Task: estimate the PET-OMAD-S (machine-learned potential) result for Nb1 Sb1 Zr1 (I4/mmm) (remark: without LO-TO splitting).
Answer: highest zone-center phonon 226 cm-1